PBE0-D3(BJ) predicts that gaseous La(mmp)3 (mmp: 1-methoxy-2-methyl-2-propoxo) has a smallest La-O interatomic distance, central atom to ligand of 2.227 Å, a longest La-O bond length, centre to ligand of 2.716 Å, an IAO atomic charge at the La center of 1.24 e and a Bader charge of the central La atom of 2.21 e.